First-principles data

At the harmonic transition-state theory on rev-vdW-DF2 level, the reaction SiCl2CH2CHCH2* → SiClCH2CHCH2* + Cl* on Ni/Si-terminated NiSi(111) (remark: this method missed its lab check on barriers) shows a lg(k$_{fwd}$/s⁻¹) at 200 °C of 11.5, a lg(k$_{fwd}$/s⁻¹) at 300 °C of 11.8 and a lg(k$_{fwd}$/s⁻¹) at 400 °C of 12.0. At the harmonic transition-state theory on rev-vdW-DF2 level, the reaction CpH* → (Cp)* + H* on Si-terminated ZrSi2(021) (axes c < a < b) (remark: this method missed its lab check on barriers) shows a lg(k$_{fwd}$/s⁻¹) at 200 °C of 4.5, a lg(k$_{fwd}$/s⁻¹) at 300 °C of 6.2, a lg(k$_{fwd}$/s⁻¹) at 400 °C of 7.3, a 300 °C reverse rate constant per site at unit coverages, log10(k/s⁻¹) of 4.1 and a log10 of the reaction probability per gas-surface collision at 300 °C of -0.1. According to harmonic transition-state theory on optB88-vdW//rev-vdW-DF2, H atom transfer from adsorbed CH$_{3}$CH to the Si-terminated CoSi$_{2}$(111) surface, leaving CH$_{3}$C* (remark: the same calculation in rev-vdW-DF2 missed its lab check on barriers) has a lg(k$_{fwd}$/s⁻¹) at 200 °C of -0.3, a lg(k$_{fwd}$/s⁻¹) at 300 °C of 2.2, a lg(k$_{fwd}$/s⁻¹) at 400 °C of 3.9 and a 300 °C reverse rate constant per site at unit coverages, log10(k/s⁻¹) of 6.8. According to harmonic transition-state theory on optB88-vdW//rev-vdW-DF2, the surface reaction H$_{2}$O(ads) + F(ads) → HF(ads) + OH(ads) on Mo(321) (remark: the same calculation in rev-vdW-DF2 missed its lab check on barriers) has a 200 °C forward rate constant per site at unit coverages, log10(k/s⁻¹) of 6.2, a 300 °C forward rate constant per site at unit coverages, log10(k/s⁻¹) of 7.2, a 400 °C forward rate constant per site at unit coverages, log10(k/s⁻¹) of 7.9 and a 300 °C reverse rate constant per site at unit coverages, log10(k/s⁻¹) of 10.4. According to harmonic transition-state theory on rev-vdW-DF2, the reaction CH2CHCHCH2* + O* → CH2CHCCH2* + OH* on Rh(111) (remark: this method missed its lab check on barriers) has a 200 °C forward rate constant per site at unit coverages, log10(k/s⁻¹) of 0.0, a 300 °C forward rate constant per site at unit coverages, log10(k/s⁻¹) of 2.3, a 400 °C forward rate constant per site at unit coverages, log10(k/s⁻¹) of 3.9 and a 300 °C reverse rate constant per site at unit coverages, log10(k/s⁻¹) of 3.8. According to harmonic transition-state theory on r²SCAN+rVV10//rev-vdW-DF2, H–O bond cleavage in adsorbed OH, leaving H* and O*, on TaSi$_{2}$(10-12) with Si termination (remark: the same calculation in rev-vdW-DF2 missed its lab check on barriers) has a lg(k$_{fwd}$/s⁻¹) at 200 °C of 5.0, a lg(k$_{fwd}$/s⁻¹) at 300 °C of 6.4 and a lg(k$_{fwd}$/s⁻¹) at 400 °C of 7.4. According to harmonic transition-state theory on optB88-vdW//rev-vdW-DF2, the splitting of SiH$_{2}$N(CH$_{3}$)$_{2}$* into N(CH$_{3}$)$_{2}$* and SiH$_{2}$* on the NiSi$_{2}$(111) surface with silicon as the outermost layer (remark: the same calculation in rev-vdW-DF2 missed its lab check on barriers) has a lg(k$_{fwd}$/s⁻¹) at 200 °C of 10.4, a lg(k$_{fwd}$/s⁻¹) at 300 °C of 11.0, a lg(k$_{fwd}$/s⁻¹) at 400 °C of 11.3 and a 300 °C reverse rate constant per site at unit coverages, log10(k/s⁻¹) of 9.6. According to harmonic transition-state theory on rev-vdW-DF2, the dissociation of adsorbed AlF$_{2}$ into adsorbed AlF and F on the Al/Ir-terminated IrAl(110) surface (remark: this method missed its lab check on barriers) has a lg(k$_{fwd}$/s⁻¹) at 200 °C of 2.7, a lg(k$_{fwd}$/s⁻¹) at 300 °C of 4.6, a lg(k$_{fwd}$/s⁻¹) at 400 °C of 5.9 and a 300 °C reverse rate constant per site at unit coverages, log10(k/s⁻¹) of 11.2. According to harmonic transition-state theory on optB88-vdW//rev-vdW-DF2, the reaction CH2CO* → CHCO* + H* on Ni(111) (remark: the same calculation in rev-vdW-DF2 missed its lab check on barriers) has a lg(k$_{fwd}$/s⁻¹) at 200 °C of 8.8, a lg(k$_{fwd}$/s⁻¹) at 300 °C of 9.6, a lg(k$_{fwd}$/s⁻¹) at 400 °C of 10.2, a 300 °C reverse rate constant per site at unit coverages, log10(k/s⁻¹) of 5.8 and a log10 of the reaction probability per gas-surface collision at 300 °C of 0.0. At the harmonic transition-state theory on optB88-vdW//rev-vdW-DF2 level, the reaction SiH2SiH2* → 2 SiH2* on Si-terminated Mo3Si(110) (remark: the same calculation in rev-vdW-DF2 missed its lab check on barriers; a lower path, on which other bonds change too, may exist) shows a lg(k$_{fwd}$/s⁻¹) at 200 °C of 5.8, a lg(k$_{fwd}$/s⁻¹) at 300 °C of 6.9, a lg(k$_{fwd}$/s⁻¹) at 400 °C of 7.8 and a 300 °C reverse rate constant per site at unit coverages, log10(k/s⁻¹) of 5.3. At the harmonic transition-state theory on optB88-vdW//rev-vdW-DF2 level, CO$_{2}$* → CO* + O* on the Mo/Si-terminated (110) surface of tetragonal MoSi$_{2}$ (remark: the same calculation in rev-vdW-DF2 missed its lab check on barriers) shows a lg(k$_{fwd}$/s⁻¹) at 200 °C of 11.3, a lg(k$_{fwd}$/s⁻¹) at 300 °C of 11.7, a lg(k$_{fwd}$/s⁻¹) at 400 °C of 12.0, a 300 °C reverse rate constant per site at unit coverages, log10(k/s⁻¹) of -2.1 and a log10 of the reaction probability per gas-surface collision at 300 °C of 0.0. According to harmonic transition-state theory on r²SCAN+rVV10//rev-vdW-DF2, the reaction CoH* + H* → Co* + H2* on Al/Co-terminated CoAl(110) (remark: the same calculation in rev-vdW-DF2 missed its lab check on barriers; the energy of spin polarization is rev-vdW-DF2's; the program warned about an electronic state; may be too high, as its change with spin is borrowed; probably too high; only an estimate, as no saddle converged; the slab's lower magnetic state isn't used) has a 200 °C forward rate constant per site at unit coverages, log10(k/s⁻¹) of 1.4, a 300 °C forward rate constant per site at unit coverages, log10(k/s⁻¹) of 4.1, a 400 °C forward rate constant per site at unit coverages, log10(k/s⁻¹) of 6.0 and a 300 °C reverse rate constant per site at unit coverages, log10(k/s⁻¹) of 12.8. At the harmonic transition-state theory on r²SCAN+rVV10//rev-vdW-DF2 level, the dissociation of adsorbed CCN into adsorbed C2 and N on the Co/Si-terminated CoSi(100) surface (remark: the same calculation in rev-vdW-DF2 missed its lab check on barriers; the slab's lower magnetic state isn't used) shows a lg(k$_{fwd}$/s⁻¹) at 200 °C of -1.8, a lg(k$_{fwd}$/s⁻¹) at 300 °C of 0.7 and a lg(k$_{fwd}$/s⁻¹) at 400 °C of 2.4. At the harmonic transition-state theory on RPBE//rev-vdW-DF2 level, the reaction Ru(tmm)(CO)3* → Ru(CO)3* + tmm* on Ru(0001) precovered with 3.1 tmm per nm² (1.59 nm² cell, tmm: trimethylenemethane) (remark: only an estimate, as no saddle converged; may be too fast, as any rise to the separated fragments isn't counted; the reactant is unbound in this method, so this means little) shows a lg(k$_{fwd}$/s⁻¹) at 200 °C of -50.5, a lg(k$_{fwd}$/s⁻¹) at 300 °C of -40.2 and a lg(k$_{fwd}$/s⁻¹) at 400 °C of -32.9. At the harmonic transition-state theory on RPBE//rev-vdW-DF2 level, H atom transfer from adsorbed Ta(CH$_{3}$) to the Al-terminated Al$_{3}$Ta(110) surface, leaving Ta(CH$_{2}$)* (remark: the barrier may be too low, as DFT didn't follow the whole path) shows a lg(k$_{fwd}$/s⁻¹) at 200 °C of 4.8, a lg(k$_{fwd}$/s⁻¹) at 300 °C of 6.1, a lg(k$_{fwd}$/s⁻¹) at 400 °C of 7.0 and a 300 °C reverse rate constant per site at unit coverages, log10(k/s⁻¹) of 9.8. According to harmonic transition-state theory on rev-vdW-DF2, the bond scission of adsorbed AlH$_{2}$ that gives AlH* and H* on tungsten (110) (remark: this method missed its lab check on barriers) has a lg(k$_{fwd}$/s⁻¹) at 200 °C of 12.6, a lg(k$_{fwd}$/s⁻¹) at 300 °C of 12.7, a lg(k$_{fwd}$/s⁻¹) at 400 °C of 12.8 and a 300 °C reverse rate constant per site at unit coverages, log10(k/s⁻¹) of 11.3. According to harmonic transition-state theory on RPBE//rev-vdW-DF2, the surface reaction AlFI* → AlF* + I* on the Al-terminated γ-TiAl(110) surface has a lg(k$_{fwd}$/s⁻¹) at 200 °C of 9.9, a lg(k$_{fwd}$/s⁻¹) at 300 °C of 10.5, a lg(k$_{fwd}$/s⁻¹) at 400 °C of 10.8 and a 300 °C reverse rate constant per site at unit coverages, log10(k/s⁻¹) of 11.8. According to harmonic transition-state theory on rev-vdW-DF2, the dissociation of adsorbed Ti(CH$_{3}$) into adsorbed Ti(CH$_{2}$) and H on the N/Ti-terminated TiN(100) surface (remark: this method missed its lab check on barriers; the program warned about an electronic state; the barrier may be too low, as DFT didn't follow the whole path) has a lg(k$_{fwd}$/s⁻¹) at 200 °C of 5.7, a lg(k$_{fwd}$/s⁻¹) at 300 °C of 7.1, a lg(k$_{fwd}$/s⁻¹) at 400 °C of 8.1 and a 300 °C reverse rate constant per site at unit coverages, log10(k/s⁻¹) of 13.1. At the harmonic transition-state theory on RPBE//rev-vdW-DF2 level, the elementary step N$_{2}$H$_{4}$* + iPr-amd* → NH$_{2}$NH* + HiPr-amd* over Cu(111) (HiPr-amd: N,N'-diisopropylacetamidine, iPr-amd: N,N'-diisopropylacetamidinate) shows a 200 °C forward rate constant per site at unit coverages, log10(k/s⁻¹) of 2.5, a 300 °C forward rate constant per site at unit coverages, log10(k/s⁻¹) of 4.0, a 400 °C forward rate constant per site at unit coverages, log10(k/s⁻¹) of 5.0 and a 300 °C reverse rate constant per site at unit coverages, log10(k/s⁻¹) of 4.0. According to harmonic transition-state theory on optB88-vdW//rev-vdW-DF2, the CH$_{3}$C* → CH$_{3}$* + C* reaction on aluminum-terminated θ-CuAl$_{2}$(001) (remark: the same calculation in rev-vdW-DF2 missed its lab check on barriers) has a lg(k$_{fwd}$/s⁻¹) at 200 °C of -6.6, a lg(k$_{fwd}$/s⁻¹) at 300 °C of -3.1, a lg(k$_{fwd}$/s⁻¹) at 400 °C of -0.6 and a 300 °C reverse rate constant per site at unit coverages, log10(k/s⁻¹) of 0.1. According to harmonic transition-state theory on RPBE//rev-vdW-DF2, the reaction CH2C(C)CH* → CH2CC* + CH* on N-terminated ε-TaN(10-11) has a lg(k$_{fwd}$/s⁻¹) at 200 °C of -1.2, a lg(k$_{fwd}$/s⁻¹) at 300 °C of 1.4, a lg(k$_{fwd}$/s⁻¹) at 400 °C of 3.2 and a 300 °C reverse rate constant per site at unit coverages, log10(k/s⁻¹) of -13.3. According to harmonic transition-state theory on RPBE//rev-vdW-DF2, the dissociation of adsorbed AlHF into adsorbed AlF and H on the Al/Ni-terminated NiAl(110) surface has a lg(k$_{fwd}$/s⁻¹) at 200 °C of 12.7, a lg(k$_{fwd}$/s⁻¹) at 300 °C of 12.8, a lg(k$_{fwd}$/s⁻¹) at 400 °C of 12.8 and a 300 °C reverse rate constant per site at unit coverages, log10(k/s⁻¹) of 11.3. According to harmonic transition-state theory on RPBE//rev-vdW-DF2, I atom transfer from adsorbed TiI$_{2}$ to the Al-terminated Al$_{3}$Ti(110) surface, leaving TiI* (remark: the program warned about an electronic state) has a lg(k$_{fwd}$/s⁻¹) at 200 °C of 5.9, a lg(k$_{fwd}$/s⁻¹) at 300 °C of 7.0, a lg(k$_{fwd}$/s⁻¹) at 400 °C of 7.8 and a 300 °C reverse rate constant per site at unit coverages, log10(k/s⁻¹) of 10.0. At the harmonic transition-state theory on rev-vdW-DF2 level, H transfer from NH$_{3}$* to hfac* to form Hhfac* and NH$_{2}$* on the Ir(211) surface (Hhfac: hexafluoroacetylacetone (enol), hfac: hexafluoroacetylacetonate) (remark: this method missed its lab check on barriers; a lower minimum lies just before the saddle) shows a 200 °C forward rate constant per site at unit coverages, log10(k/s⁻¹) of 0.6, a 300 °C forward rate constant per site at unit coverages, log10(k/s⁻¹) of 2.7 and a 400 °C forward rate constant per site at unit coverages, log10(k/s⁻¹) of 4.1.